First-principles data

We ran HSE06 on r2SCAN geometries on an In atom (bonded to 6 O; 3.67 Å from the defect) at interstitial H (charge +1; as a hydroxyl; nearest metals Zn at 2.4 Å, Zn at 2.4 Å, Ga at 2.7 Å, In at 2.9 Å and Zn at 3.4 Å) in a-InGaZnO₄ (low density, 4.75 g/cc) (remark: such values missed their lab check, which had only other elements; a learned potential made the glass) and found that its ¹¹⁵In quadrupolar coupling constant C_Q is -266 MHz.